* CrPt (space group Pmma, No. 51), -3% equibiaxial strain in (001): DFT-r2SCAN magnetic moment 0.00 μB per atom
* Sr4In2P (space group I41/amd, No. 141): BLYP density of states within about 0.4 eV of the Fermi level 0.629 states/eV per atom